Simulation summary

Bi3 O14 Sb5 (P1, #1) / GAM (remark: doubtful: it includes the strain energy of another functional's geometry) / E_mix (ref. Bi₄O₇ and Sb₄O₇, both P-1) 17.14 meV per atom
intermetallic Ti₂MoCu (P4/mmm, #123), (1 1 0)-oriented surface, film 6.7 angstroms in thickness / DFT-HSE06 / theoretical energy gap 0.0 eV
yttrium indium oxide Y₃InO (P6₃/mmc, #194), neutral Va_In, 30-atom supercell, referenced to the pure elements / DFT-HSE06 (remark: doubtful: it includes the strain energy of another functional's geometry) / defect formation enthalpy ΔH_f 4.4 eV
Ge1 Si7 (I-42m, #121), P_Si (site 2 of 3), site fraction 1/28 / DFT-PBEsol / ΔE_sub 0.1 eV
Ag2 O4 Si1 Zn1 (Pc, #7), Rh_Zn, site fraction 1/4 / r2SCAN+D3(BJ)-ATM / net spin magnetization integrated over the cell 3 μ_B / largest local spin magnetic moment μ_spin 2.032 μ_B
intermetallic V₁₅Pt (Pm-3m, #221), neutral Pt_V (site 1 of 4), supercell size: 32 atoms, chemical potential limit: V-rich / PET-OMat-S (machine-learned potential) / defect formation enthalpy ΔH_f 0.7 eV
intermetallic Pt₂Ag (P2₁/m, #11), (0 0 1)-oriented surface, film 8.3 angstroms in thickness / PET-MAD-S 1.6 (machine-learned potential) / surface formation energy 1.5 J/m^2
TiPtAuCu (I-4m2), (100) surface, 5.8 Å film / DFT-PBEsol / work function Φ 5.0 eV